With DFT (LDA), we obtain for I substituting for Se (next to 6 Pb) in MgPb2Se3 [P-3m1] (1 in 12) (remark: doubtful: it includes the strain energy of another functional's geometry) a ΔE_sub of 0.5 eV.
Calculations on the (110) facet of CaPtP [Pmc21] (11.5 Å film) with DFT-HSE06 yield a computed Eg^dir of 0.260 eV.
Calculations on neutral antisite germanium on the silicon sublattice (Ge_Si) (next to 5 Pt, 2 Si and 1 Ti) in TiPt3Si3Ge [Pm] (32-atom cell, from the pure elements) with DFT-HSE06 (remark: doubtful: it includes the strain energy of another functional's geometry) yield a defect formation enthalpy ΔHf of 0.4 eV.
With MS-PBEl, we obtain for Mg3Cd5Si4 [P-43m] (remark: doubtful) a RI at 589 nm of 5.410 and a RI at 193 nm of 0.456.